DFT results

Crystal	Case	Functional	Hirshfeld charge on the Sb atom [e]	Least positive Hirshfeld charge on one Cl atom [e]	Most positive Hirshfeld charge on one Cl atom [e]	Hirshfeld spin population on the Sb atom	Lowest Hirshfeld spin population on one Cl atom	Highest Hirshfeld spin population on one Cl atom
gaseous SbCl3(SMe2)⁺	doublet, in loosely held pieces, cation of: trichloro(dimethyl sulfide)antimony	ωB97X-D3(BJ)	0.60	-0.13	-0.12	0.01	0.00	0.12